Q: What does rev-vdW-DF2//r²SCAN+rVV10 give for the etch step (*O)3SiF + HF(g) → (*O)2SiF2 + *OH (HF breaking the Si-O back bond) on amorphous SiO2 with an OH coverage of 4.1 nm⁻² (at a site where one Si atom starts bonded to F at 1.58, O at 1.60, O at 1.61, O at 1.63 Å, 1.45 nm² cell) (remark: r2SCAN+rVV10 missed its lab check on barriers; one patch of a glass that a learned potential made; one site of one small amorphous model; the reference surface relaxed to a lower form; the surface is metastable, as it has a lower form)?
A: The E_a from the adsorbed state is 1.22 eV, the TS energy relative to separated reactants is 0.79 eV and the reverse activation energy is 2.09 eV.

Task: estimate the ωB97M-V//r²SCAN+rVV10 result for the reaction Si2H6(g) + H* → SiH3* + SiH4(g) (exchange with a surface group; the molecule's Si atom gives one of its own H atoms to the leaving group, and takes the surface's) at a surface Si atom on H-covered Si(110) (1.25 nm² cell) (remark: not checked against measurements).
Answer: E_a from the adsorbed state 1.84 eV, transition state energy with respect to the isolated reactants 1.56 eV, reverse activation energy from the adsorbed products 2.01 eV and energetic span δE, max(E_j − E_i) with state j after state i, desorption included 1.84 eV